Simulation summary

According to r2SCAN with HSE06 band edges, magnesium replacing indium (Mg_In) in ScIn(BO3)2 (R-3) (remark: further charges may be stable) has a ZPL position for electron capture by a center of charge 0 of 4.78 eV, a Franck–Condon relaxation energy on electron trapping by the 0 charge state of 1.27 eV, a mean energy of the phonons coupled to electron capture by a center of charge 0 of 90 meV, a Huang–Rhys factor (lower bound) for electron capture in the 0 charge state of 14.0, a classical barrier for electron capture by multiphonon emission at a center of charge 0 of 2.44 eV and a PL band maximum ħω_max for radiative capture of a CBM electron in charge state 0 of 3.51 eV. At the r2SCAN with HSE06 band edges level, O vacancy in Rb2BaCr2O8 (R-3m) (site 6c at 0 0 0.33) (remark: further charges may be stable) shows a zero-phonon energy for hole capture at a centre of charge +1 of 2.79 eV, a d_FC (hole capture, initial charge state +1) of 0.75 eV, a ⟨ħω⟩ (h⁺ capture, initial q = +1) of 82 meV, a classical barrier for nonradiative hole capture in charge state +1 of 1.38 eV, a peak emission energy E_em for hole capture at charge +1 (if radiative) of 2.04 eV and an emission bandwidth at room temperature for hole capture by a center of charge +1 of 0.61 eV. At the r2SCAN with HSE06 band edges level, antisite silicon on the phosphorus sublattice (Si_P) in cadmium silicon diphosphide chalcopyrite shows a ZPL position for electron capture by a center of charge 0 of 1.19 eV, a Franck–Condon relaxation energy on electron trapping by the 0 charge state of 0.17 eV, a mean energy of the phonons coupled to electron capture by a center of charge 0 of 35 meV, a Huang–Rhys factor (lower bound) for electron capture in the 0 charge state of 4.9, a classical barrier for electron capture by multiphonon emission at a center of charge 0 of 1.54 eV and a PL band maximum ħω_max for radiative capture of a CBM electron in charge state 0 of 1.02 eV. According to r2SCAN with HSE06 band edges, the potassium vacancy (V_K) in K2HfH6 (P-62m) (remark: further charges may be stable) has a ZPL position for electron capture by a center of charge 0 of 3.47 eV, a Franck–Condon relaxation energy on electron trapping by the 0 charge state of 2.19 eV, a mean energy of the phonons coupled to electron capture by a center of charge 0 of 76 meV, a Huang–Rhys factor (lower bound) for electron capture in the 0 charge state of 29.0, a classical barrier for electron capture by multiphonon emission at a center of charge 0 of 0.19 eV and a PL band maximum ħω_max for radiative capture of a CBM electron in charge state 0 of 1.28 eV. According to DD-RSH-CAM, the nitrogen vacancy (V_N) in Si2(CN2)N2 (Aea2) (site 8b at 0.03 0.09 0.06) (remark: further charges may be stable) has a zero-phonon energy for hole capture at a centre of charge 0 of 3.90 eV, a d_FC (hole capture, initial charge state 0) of 1.77 eV, a ⟨ħω⟩ (h⁺ capture, initial q = 0) of 74 meV, a lower bound on the HR factor for hole capture at charge 0 of 23.8, a classical barrier for nonradiative hole capture in charge state 0 of 0.64 eV and a peak emission energy E_em for hole capture at charge 0 (if radiative) of 2.13 eV. At the r2SCAN with HSE06 band edges level, fluorine replacing oxygen (F_O) in Ba2PtZrO6 (Fm-3m) shows a zero-phonon energy for hole capture at a centre of charge 0 of 2.13 eV, a d_FC (hole capture, initial charge state 0) of 1.09 eV, a ⟨ħω⟩ (h⁺ capture, initial q = 0) of 74 meV, a lower bound on the HR factor for hole capture at charge 0 of 14.7, a classical barrier for nonradiative hole capture in charge state 0 of 0.25 eV and a peak emission energy E_em for hole capture at charge 0 (if radiative) of 1.04 eV. At the r2SCAN with HSE06 band edges level, lithium replacing strontium (Li_Sr) in strontianite (strontium carbonate) (Pnma) (remark: further charges may be stable) shows a ZPL position for electron capture by a center of charge 0 of 4.59 eV, a Franck–Condon relaxation energy on electron trapping by the 0 charge state of 1.21 eV, a PL band maximum ħω_max for radiative capture of a CBM electron in charge state 0 of 3.38 eV and a PL band width W(300 K) for electron capture by the 0 state of 0.76 eV. According to r2SCAN with HSE06 band edges, the ruthenium vacancy (V_Ru) in RuPS (P2_1/c) (remark: further charges may be stable) has a zero-phonon energy for hole capture at a centre of charge 0 of 0.67 eV, a d_FC (hole capture, initial charge state 0) of 0.12 eV, a ⟨ħω⟩ (h⁺ capture, initial q = 0) of 34 meV, a lower bound on the HR factor for hole capture at charge 0 of 3.5, a classical barrier for nonradiative hole capture in charge state 0 of 0.66 eV and a peak emission energy E_em for hole capture at charge 0 (if radiative) of 0.56 eV. According to DD-RSH-CAM, hafnium replacing magnesium (Hf_Mg) in periclase (magnesium monoxide) has a zero-phonon energy for hole capture at a centre of charge +1 of 6.92 eV, a d_FC (hole capture, initial charge state +1) of 1.39 eV, a ⟨ħω⟩ (h⁺ capture, initial q = +1) of 82 meV, a lower bound on the HR factor for hole capture at charge +1 of 16.9, a classical barrier for nonradiative hole capture in charge state +1 of 5.49 eV and a peak emission energy E_em for hole capture at charge +1 (if radiative) of 5.53 eV. According to r2SCAN with HSE06 band edges, barium replacing rubidium (Ba_Rb) in Rb2NaAl6F21 (C2) (remark: further charges may be stable; By its imaginary polar vibration the perfect crystal would distort at 0 K, and these numbers are for the undistorted form) has a zero-phonon energy for hole capture at a centre of charge 0 of 8.31 eV, a d_FC (hole capture, initial charge state 0) of 1.17 eV, a ⟨ħω⟩ (h⁺ capture, initial q = 0) of 49 meV, a lower bound on the HR factor for hole capture at charge 0 of 24.0, a classical barrier for nonradiative hole capture in charge state 0 of 10.93 eV and a peak emission energy E_em for hole capture at charge 0 (if radiative) of 7.14 eV. According to r2SCAN with HSE06 band edges, a bismuth self-interstitial (Bi_i) in Bi3TaO7 (P-1) (remark: further charges may be stable) has a zero-phonon energy for hole capture at a centre of charge +1 of 2.06 eV, a d_FC (hole capture, initial charge state +1) of 0.92 eV, a ⟨ħω⟩ (h⁺ capture, initial q = +1) of 35 meV, a lower bound on the HR factor for hole capture at charge +1 of 26.4, a classical barrier for nonradiative hole capture in charge state +1 of 0.36 eV and a peak emission energy E_em for hole capture at charge +1 (if radiative) of 1.15 eV. According to r2SCAN with HSE06 band edges, antisite tantalum on the aluminum sublattice (Ta_Al) in AlTaO4 (aluminum orthotantalate) (Pbcn) has a zero-phonon energy for hole capture at a centre of charge +1 of 3.99 eV, a d_FC (hole capture, initial charge state +1) of 1.09 eV, a ⟨ħω⟩ (h⁺ capture, initial q = +1) of 76 meV, a lower bound on the HR factor for hole capture at charge +1 of 14.3, a classical barrier for nonradiative hole capture in charge state +1 of 1.92 eV and a peak emission energy E_em for hole capture at charge +1 (if radiative) of 2.90 eV.